DFT results

At the DFT (PBEsol) level, calcium- and silicon-codoped wurtzite AlN, with 16.7% and 16.7% of cation sites occupied, respectively (unstressed single-domain crystal, disorder represented by a single Al32Ca8Si8N48 quasirandom cell) (remark: not checked against measurements) shows an elastic constant C11 of 294 GPa, an elastic constant C12 of 125 GPa, an elastic constant C13 of 101 GPa, an elastic constant C33 of 276 GPa and an elastic constant C44 of 85 GPa. According to r2SCAN+rVV10, polar orthorhombic (Pca21) ZrO2 with Mg on 3.12% of the cation sites and compensating vacancies on 1.56% of the O sites ((001) film at -3% biaxial strain, one quasi-random Zr31MgO63 cell, single domain, axis 1 the long one and 3 along the polarization as counted from fluorite) (remark: not checked against measurements) has an elastic constant C11 of 446 GPa, an elastic constant C22 of 376 GPa, an elastic constant C33 of 416 GPa, an elastic constant C23 of 161 GPa, an elastic constant C13 of 143 GPa and an elastic constant C12 of 217 GPa. According to DFT (PBEsol), HfO2:Cd (Pca2₁, 3.12% cation-site substitution, 1.56% of O sites vacant for charge balance) (0 GPa, Hf31CdO63 quasirandom supercell, single configuration, single domain, 1-axis on the long axis, 3-axis on the polarization vector as defined from cubic fluorite) (remark: not checked against measurements) has an elastic constant C11 of 377 GPa, an elastic constant C22 of 379 GPa, an elastic constant C33 of 379 GPa, an elastic constant C23 of 129 GPa, an elastic constant C13 of 120 GPa and an elastic constant C12 of 149 GPa. At the r2SCAN meta-GGA level, lanthanum- and germanium-doped Pca2_1 Hf0.5Zr0.5O2 with the two dopants on 6.25% and 3.12% of the cation sites respectively and 1.56% of the O sites vacant for charge compensation (0 GPa, Zr15Hf14La2GeO63 quasirandom supercell, single configuration, single domain, 1-axis on the long axis, 3-axis on the polarization vector as defined from cubic fluorite) (remark: not checked against measurements) shows an elastic constant C11 of 304 GPa, an elastic constant C22 of 365 GPa, an elastic constant C33 of 368 GPa, an elastic constant C23 of 127 GPa, an elastic constant C13 of 104 GPa and an elastic constant C12 of 123 GPa. According to DFT-LDA, HfO2:Ba (Pca2₁, 3.12% cation-site substitution, 1.56% of O sites vacant for charge balance) (film orientation (001), biaxial strain +1%, alloy model: one Hf31BaO63 SQS, domain state: single, tensor axes: 1 = long axis, 3 = P direction from the fluorite reference) (remark: not checked against measurements) has an elastic constant C11 of 366 GPa, an elastic constant C22 of 371 GPa, an elastic constant C33 of 361 GPa, an elastic constant C23 of 119 GPa, an elastic constant C13 of 112 GPa and an elastic constant C12 of 132 GPa. According to DFT (PBEsol), HfO2:Sr (Pca2₁, 3.12% cation-site substitution, 1.56% of O sites vacant for charge balance) (film orientation (111), biaxial strain +3%, alloy model: one Hf31SrO63 SQS, domain state: single, tensor axes: 1 = long axis, 3 = P direction from the fluorite reference) (remark: not checked against measurements) has an elastic constant C11 of 207 GPa, an elastic constant C22 of 341 GPa, an elastic constant C33 of 343 GPa, an elastic constant C23 of 97 GPa, an elastic constant C13 of 47 GPa and an elastic constant C12 of 73 GPa. At the r2SCAN meta-GGA level, Hf0.5Zr0.5O2:B (Pca2₁, 6.25% cation-site substitution, 1.56% of O sites vacant for charge balance) (0 GPa, Hf15Zr15B2O63 quasirandom supercell, single configuration, single domain, 1-axis on the long axis, 3-axis on the polarization vector as defined from cubic fluorite) (remark: not checked against measurements) shows an elastic constant C11 of 318 GPa, an elastic constant C22 of 360 GPa, an elastic constant C33 of 374 GPa, an elastic constant C23 of 119 GPa, an elastic constant C13 of 101 GPa and an elastic constant C12 of 116 GPa. According to r2SCAN+rVV10, wurtzite AlN with Zn on 16.7% of the cation sites and Si on 16.7% of the cation sites ((0001) film at -1% biaxial strain, one quasi-random Al32Zn8Si8N48 cell, single domain) (remark: not checked against measurements) has an elastic constant C11 of 405 GPa, an elastic constant C12 of 152 GPa, an elastic constant C13 of 109 GPa, an elastic constant C33 of 415 GPa and an elastic constant C44 of 107 GPa. At the r2SCAN+rVV10 level, polar orthorhombic (Pca21) Hf0.5Zr0.5O2 with In on 18.8% of the cation sites and compensating vacancies on 4.69% of the O sites (stress-free, one quasi-random Hf13Zr13In6O61 cell, single domain, axis 1 the long one and 3 along the polarization as counted from fluorite) (remark: not checked against measurements; the polar phase is strongly distorted; a more distorted form of the stress-free polar phase is lower) shows an elastic constant C11 of 351 GPa, an elastic constant C22 of 391 GPa, an elastic constant C33 of 370 GPa, an elastic constant C23 of 133 GPa, an elastic constant C13 of 107 GPa and an elastic constant C12 of 140 GPa. According to DFT-LDA, In-doped wurtzite AlN with In on 33.3% of cation sites ((0001) film, +2% biaxial strain, one Al32In16N48 SQS, single-domain) (remark: not checked against measurements) has an elastic constant C11 of 296 GPa, an elastic constant C12 of 108 GPa, an elastic constant C13 of 103 GPa, an elastic constant C33 of 286 GPa and an elastic constant C44 of 90 GPa. According to r2SCAN meta-GGA, yttrium- and cerium-doped Pca2_1 ZrO2 with the two dopants on 6.25% and 3.12% of the cation sites respectively and 1.56% of the O sites vacant for charge compensation (0 GPa, Zr29Y2CeO63 quasirandom supercell, single configuration, single domain, 1-axis on the long axis, 3-axis on the polarization vector as defined from cubic fluorite) (remark: not checked against measurements) has an elastic constant C11 of 333 GPa, an elastic constant C22 of 371 GPa, an elastic constant C33 of 371 GPa, an elastic constant C23 of 124 GPa, an elastic constant C13 of 106 GPa and an elastic constant C12 of 132 GPa. At the DFT (PBEsol) level, polar orthorhombic (Pca21) ZrO2 with Ga on 3.12% of the cation sites, Sc on 3.12% of the cation sites and compensating vacancies on 1.56% of the O sites (stress-free, one quasi-random Zr30GaScO63 cell, single domain, axis 1 the long one and 3 along the polarization as counted from fluorite) (remark: not checked against measurements) shows an elastic constant C11 of 339 GPa, an elastic constant C22 of 367 GPa, an elastic constant C33 of 367 GPa, an elastic constant C23 of 126 GPa, an elastic constant C13 of 108 GPa and an elastic constant C12 of 138 GPa. At the DFT-LDA level, La-doped wurtzite GaN with La on 8.33% of cation sites ((0001) film, -1% biaxial strain, one Ga44La4N48 SQS, single-domain) (remark: not checked against measurements) shows an elastic constant C11 of 318 GPa, an elastic constant C12 of 148 GPa, an elastic constant C13 of 114 GPa, an elastic constant C33 of 353 GPa and an elastic constant C44 of 76 GPa. According to HSE06 hybrid DFT, zinc- and molybdenum-codoped wurtzite GaN, with 12.5% and 4.17% of cation sites occupied, respectively (unstressed single-domain crystal, disorder represented by a single Ga40Zn6Mo2N48 quasirandom cell) (remark: not checked against measurements) has an elastic constant C11 of 330 GPa, an elastic constant C12 of 128 GPa, an elastic constant C13 of 95 GPa, an elastic constant C33 of 342 GPa and an elastic constant C44 of 88 GPa. At the r2SCAN meta-GGA level, Gd-doped wurtzite GaN with Gd on 25% of cation sites (unstressed single-domain crystal, disorder represented by a single Ga36Gd12N48 quasirandom cell) (remark: not checked against measurements) shows an elastic constant C11 of 251 GPa, an elastic constant C12 of 123 GPa, an elastic constant C13 of 111 GPa, an elastic constant C33 of 253 GPa and an elastic constant C44 of 67 GPa. According to DFT-LDA, Gd-doped wurtzite GaN with Gd on 16.7% of cation sites ((0001) film, +2% biaxial strain, one Ga40Gd8N48 SQS, single-domain) (remark: not checked against measurements) has an elastic constant C11 of 265 GPa, an elastic constant C12 of 114 GPa, an elastic constant C13 of 106 GPa, an elastic constant C33 of 263 GPa and an elastic constant C44 of 80 GPa.